## Cu at the Σ7 (321)[-111] symmetric tilt grain boundary in fcc Ir, substituting for Ir 2.0 Å from the boundary plane, one solute atom per 0.83 nm²
DFT (r2SCAN) results
remark: this method missed its lab check
segregation energy from a substitutional site in bulk Ir (negative if bound): -0.05 eV